Simulation summary

MoCl5 adsorbed on a full inhibitor layer of butanethiol (bound by BuSH → C4H9S* + ½ H2; 5.3 per nm²), less one molecule per cell, on W(110), with half a layer of O in threefold hollows (2×1) (1.70 nm² cell, gas at 10 Pa) was studied in transition-state theory on optB88-vdW//r²SCAN+rVV10 (remark: not checked against measurements; each molecule is taken to wait as the bound ion; the adsorbed precursor is ionized, so this holds only at about one per cell; the reference layer relaxed to a lower form; with estimated vibrations), where its log10 of the equilibrium fractional coverage by the intact molecule at 400 °C, ignoring reactions equals -1.2.

The reaction HfCl4 → HfCl3* + Cl* at a full inhibitor layer of diethyl disulfide (bound by Et2S2 → 2 C2H5S*; 2.7 per nm²) on bare Cu(111) (1.48 nm² cell) was studied in r²SCAN+rVV10 (remark: not checked against measurements; the inhibitors move aside, over an unknown barrier), where its energy change of reaction from isolated reactants to adsorbed products equals -0.50 eV.

The reaction MoO2Cl2 → MoOCl2* + O* at a full inhibitor layer of butylphosphonic acid (bound by BuPO3H2 → PC4H10O3* + ½ H2; 5.4 per nm²) on pristine Co(0001) (1.47 nm² cell, gas at 10 Pa) was studied in transition-state theory on r²SCAN+rVV10 (remark: not checked against measurements; a higher saddle may lie on the way; an unconfirmed saddle; the inhibitors move aside, over an unknown barrier; the product can fall back, so it assumes a further step that takes 1 s; the top may be a constrained point on the way into the layer; with estimated vibrations), where its log10(net TOF / s⁻¹) at 250 °C, without competing reactions equals -23.4, its log10(net TOF / s⁻¹) at 400 °C, without competing reactions equals -18.6 and its log10(net TOF / s⁻¹) at 550 °C, without competing reactions equals -17.4.

The reaction Ru(acac)2(CO)2 → Ru(acac)2(CO)* + CO* (Ru(acac)2(CO)2 = bis(acetylacetonato)dicarbonylruthenium) at a full inhibitor layer of butanethiol (bound by BuSH → C4H9S* + ½ H2; 5.7 per nm²) on pristine Ru(0001) (1.57 nm² cell, gas at 10 Pa) was studied in transition-state theory on r²SCAN+rVV10 (remark: not checked against measurements; a surface atom is drawn up, over an unknown barrier; from a constrained structure, not a true saddle; the final products' energy is unknown; with estimated vibrations), where its log10(net TOF / s⁻¹) at 150 °C, without competing reactions equals -64.0, its log10(net TOF / s⁻¹) at 250 °C, without competing reactions equals -52.5 and its log10(net TOF / s⁻¹) at 350 °C, without competing reactions equals -44.6.

The reaction [C5H14NSi]* + MoO2Cl2 → Cl* + [C5H14NSi]MoO2Cl* at a full inhibitor layer of (dimethylamino)trimethylsilane (bound by SiMe3(NMe2) → SiC5H14N* + ½ H2; 1.9 per nm²) on bare Ir(111) (1.59 nm² cell) was studied in r²SCAN+rVV10 (remark: an unconfirmed saddle), where its d(Mo–N) of the reacting pair at the TS equals 2.23 Å, its d(Mo–Cl) of the reacting pair at the TS equals 3.03 Å and its d(Cl–Ir) of the reacting pair at the TS equals 3.70 Å.

H2O adsorbed on a full inhibitor layer of 1-octanethiol (bound by OctSH + OH* → C8H17S* + H2O; 4.2 per nm²) on amorphous HfO2 with 6.7×10¹⁴ OH/cm² (1.19 nm² cell) was studied in transition-state theory on optB88-vdW//r²SCAN+rVV10 (remark: r2SCAN+rVV10 missed its lab check on layers' densities and losses; one patch of a glass that a learned potential made), where its k_B T² d ln k_des/dT for molecular desorption at 250 °C equals 0.96 eV, its common logarithm of k_des in s⁻¹ for the molecularly adsorbed species leaving intact at 150 °C equals 5.2, its common logarithm of k_des in s⁻¹ for the molecularly adsorbed species leaving intact at 250 °C equals 7.4, its common logarithm of k_des in s⁻¹ for the molecularly adsorbed species leaving intact at 350 °C equals 8.9 and its common logarithm of k_des in s⁻¹ for the molecularly adsorbed species leaving intact at 450 °C equals 9.9.

Within transition-state theory on ωB97M-V//r²SCAN+rVV10, H2 adsorbed on a-WO3:OH (4.1 nm⁻², W native-oxide model) after MoO2Br2 chemisorption, O-H* + MoO2Br2 → O-MoO2Br* + HBr (1.46 nm² cell) (remark: not checked against measurements; one patch of a glass that a learned potential made) is found to have a k_B T² d ln k_des/dT for molecular desorption at 250 °C of 0.03 eV, a common logarithm of k_des in s⁻¹ for the molecularly adsorbed species leaving intact at 150 °C of 12.2, a common logarithm of k_des in s⁻¹ for the molecularly adsorbed species leaving intact at 250 °C of 12.3, a common logarithm of k_des in s⁻¹ for the molecularly adsorbed species leaving intact at 350 °C of 12.3 and a common logarithm of k_des in s⁻¹ for the molecularly adsorbed species leaving intact at 450 °C of 12.3.

Within transition-state theory on r²SCAN+rVV10, the reaction [C8H17O3P]H* + MoCl5 → [C8H17O3P]MoCl4* + HCl at a full inhibitor layer of octylphosphonic acid (bound by OctPO3H2 → PC8H18O3* + ½ H2; 5.0 per nm²) on clean TiN(100) (1.78 nm² cell, gas at 10 Pa) (remark: not checked against measurements; with estimated vibrations) is found to have a k_B T² d ln k_des/dT for the gaseous product at 400 °C of 0.54 eV, a lg(A/s⁻¹), desorption of the gaseous product, T = 400 °C of 16.7 and a log10(k_des/s⁻¹) of the gaseous product at 400 °C of 12.6.

Bis(ethylcyclopentadienyl)ruthenium adsorbed on a full inhibitor layer of octylphosphonic acid (bound by OctPO3H2 + NH2* → PC8H18O3* + NH3; 4.3 per nm²), less one molecule per cell, on NH2/NH-terminated amorphous Si3N4 (4.3 NH2/nm², 4.3 NH/nm²) (1.16 nm² cell, gas at 10 Pa) was studied in transition-state theory on ωB97M-V//r²SCAN+rVV10 (remark: not checked against measurements; one patch of a glass that a learned potential made; the reference layer relaxed to a lower form; the slab has a lower form; with estimated vibrations), where its log10 of the equilibrium fractional coverage by the intact molecule at 250 °C, ignoring reactions equals -8.1.

The reaction Hf(NMe2)4 → C8H23HfN4* + H* (by C-H scission; Hf(NMe2)4 = tetrakis(dimethylamido)hafnium) at a full inhibitor layer of butanethiol (bound by BuSH → C4H9S* + H*; 2.5 per nm²) on clean TiC(100) (1.21 nm² cell, gas at 10 Pa) was studied in transition-state theory on optB88-vdW//r²SCAN+rVV10 (remark: not checked against measurements; an unconfirmed saddle; the product can fall back, so it assumes a further step that takes 1 s; with estimated vibrations), where its log10(net TOF / s⁻¹) at 150 °C, without competing reactions equals -16.5, its log10(net TOF / s⁻¹) at 250 °C, without competing reactions equals -16.9 and its log10(net TOF / s⁻¹) at 350 °C, without competing reactions equals -17.2.

Within r²SCAN+rVV10, the reaction NiCp2 → NiC10H10* (in which the surface's Si-Si bond parts; NiCp2 = bis(cyclopentadienyl)nickel) on H/Si(100)-(2×1) at one H per dimer atom (1.18 nm² cell) is found to have a length of the new C-Si bond in the product (shorter of two) of 1.92 Å and a length of the new C-Si bond in the product (longer of two) of 1.92 Å.

Within transition-state theory on optB88-vdW//r²SCAN+rVV10 (no better than guessing on published processes), the initial uptake of dicarbonyl(cyclopentadienyl)(ethyl)ruthenium with no inhibitor on bare Co(0001) versus amorphous SiO2 with 4.1 OH per nm² (precursor at 10 Pa) (remark: r2SCAN+rVV10 missed its lab check on sticking probabilities; first steps on ideal surfaces, not a film's selectivity; one patch of a glass that a learned potential made; the slab has a lower form; this approach missed its lab check on selectivity; uptake on Co(0001) may be too high; uptake on SiO2 is rough) is found to have a log10 of the uptake rate ratio of Co(0001) to SiO2 at 150 °C of 3.1, a log10 of the uptake rate ratio of Co(0001) to SiO2 at 250 °C of 3.5 and a log10 of the uptake rate ratio of Co(0001) to SiO2 at 350 °C of 3.8.

MoCl5 adsorbed on a full inhibitor layer of butyltrihydroxysilane (bound by Si(nBu)(OH)3 → SiC4H11O3* + ½ H2; 5.2 per nm²), less one molecule per cell, on pristine Mo(110) (1.54 nm² cell) was studied in transition-state theory on rev-vdW-DF2//r²SCAN+rVV10 (remark: not checked against measurements; each molecule is taken to wait as the bound ion; the adsorbed precursor is ionized, so this holds only at about one per cell; the reference layer relaxed to a lower form; with estimated vibrations), where its k_B T² d ln k_des/dT for molecular desorption at 400 °C equals 1.33 eV, its common logarithm of k_des in s⁻¹ for the molecularly adsorbed species leaving intact at 250 °C equals 4.0, its common logarithm of k_des in s⁻¹ for the molecularly adsorbed species leaving intact at 400 °C equals 6.9 and its common logarithm of k_des in s⁻¹ for the molecularly adsorbed species leaving intact at 550 °C equals 8.7.

The reaction Ru(tmm)(CO)3 → Ru(tmm)(CO)2* + CO* (Ru(tmm)(CO)3 = tricarbonyl(trimethylenemethane)ruthenium) on bare tetragonal W2N(001), β-Mo2N-type (1.46 nm² cell, gas at 10 Pa) was studied in transition-state theory on r²SCAN+rVV10 (remark: this method missed its lab check on sticking probabilities; an unconfirmed saddle; the adsorbed molecule has a nearly broken bond; the saddle may be that of another motion; the slab has a lower form; with estimated vibrations), where its lg(A/s⁻¹) for the forward reaction of the adsorbed reactant, T = 250 °C equals 13.0 and its log10(k/s⁻¹) from the adsorbed state at 250 °C equals 6.2.

Within transition-state theory on r²SCAN+rVV10, the reaction Ru(dmbd)(CO)3 → Ru(dmbd)(CO)2* + CO (Ru(dmbd)(CO)3 = tricarbonyl(2,3-dimethylbutadiene)ruthenium) on hydroxylated rutile-type SnO2(110) with 4.7 μ1-OH and 4.7 μ2-OH per nm² (1.29 nm² cell, gas at 10 Pa) (remark: this method missed its lab check on sticking probabilities; sensitive to the slab's thickness) is found to have an Arrhenius activation energy for reaction from the adsorbed state (250 °C) of 1.42 eV, a lg(A/s⁻¹) for the forward reaction of the adsorbed reactant, T = 250 °C of 13.1, a log10(k/s⁻¹) from the adsorbed state at 250 °C of -0.6, a log10 of the backward rate constant (s⁻¹) at 250 °C of 11.2 and a log10 of the reactive sticking probability at 250 °C of -12.9.

Within transition-state theory on optB88-vdW//r²SCAN+rVV10, H2 adsorbed on amorphous MoO3 with 4.1 OH per nm² (a model of molybdenum's native oxide), carrying the product of Mo(MeCp)(CO)2(NO) → Mo(MeCp)(CO)(NO)* + CO (1.46 nm² cell, gas at 10 Pa) (remark: not checked against measurements; one patch of a glass that a learned potential made; the precursor's own reaction is doubtful) is found to have a log10 of the equilibrium fractional coverage by the intact molecule at 250 °C, ignoring reactions of -7.8.

Within transition-state theory on rev-vdW-DF2//r²SCAN+rVV10, the reaction Ru(EtCp)(NC4H4) → Ru(NC4H4)* + EtCp* (Ru(EtCp)(NC4H4) = (ethylcyclopentadienyl)(pyrrolyl)ruthenium) on clean distorted cubic-phase TaN(100) (1.54 nm² cell, gas at 10 Pa) (remark: this method missed its lab check on sticking probabilities; a higher saddle may lie on the way; a structure isn't fully relaxed; crowded by its periodic images; its electronic state is in doubt; the adsorbed molecule has a nearly broken bond; the ideal slab's distortion is peculiar to this cell; the product can fall back, so it assumes a further step that takes 1 s; with estimated vibrations) is found to have a log10(net TOF / s⁻¹) at 150 °C, without competing reactions of -8.6, a log10(net TOF / s⁻¹) at 250 °C, without competing reactions of -7.0, a log10(net TOF / s⁻¹) at 350 °C, without competing reactions of -5.9 and a log10(net TOF / s⁻¹) at 450 °C, without competing reactions of -5.1.

The reaction Ge-H* + SiHCl3 → Ge-SiHCl2* + HCl on H/Ge(100)-(2×1) at one H per dimer atom (1.28 nm² cell, gas at 10 Pa) was studied in transition-state theory on rev-vdW-DF2//r²SCAN+rVV10 (remark: this method missed its lab check on sticking probabilities; with estimated vibrations), where its log10(k/s⁻¹) from the adsorbed state at 250 °C equals -1.9.

The reaction O-H* + Hf(NEtMe)4 → O-Hf(NEtMe)3* + HNEtMe (Hf(NEtMe)4 = tetrakis(ethylmethylamido)hafnium) on hydroxylated wz-ZnO(0001) slab with a bridging OH surface density of 5.6 nm⁻² (1.08 nm² cell, gas at 10 Pa) was studied in transition-state theory on rev-vdW-DF2//r²SCAN+rVV10 (remark: not checked against measurements; other bonds change too; the polar slab has an unscreened field; with estimated vibrations), where its k_B T² d ln k_des/dT for the gaseous product at 250 °C equals 0.36 eV and its log10(k_des/s⁻¹) of the gaseous product at 250 °C equals 12.5.

Within ωB97M-V//r²SCAN+rVV10, the reaction Si-H* + HfCp(NMe2)3 → Si-NMe2* + HfH(C5H5)(NMe2)2 (HfCp(NMe2)3 = (cyclopentadienyl)tris(dimethylamido)hafnium) on Si0.5Ge0.5(100)-(2×1) with the dangling bond of each dimer atom saturated by one H (1.22 nm² cell) (remark: not checked against measurements; one random arrangement of the alloy) is found to have an energy change of reaction from isolated reactants to adsorbed products of -0.38 eV, an energy of the separated products relative to the separated reactants of 0.19 eV and a desorption energy of the gaseous by-product of 0.57 eV.